Computed values

1. Zr3TeS5, 2D slab: PBE (remark: doubtful: it includes the strain energy of another functional's geometry) energy of mixing from ZrTe2 and ZrS2 as such sheets 1.023 meV/atom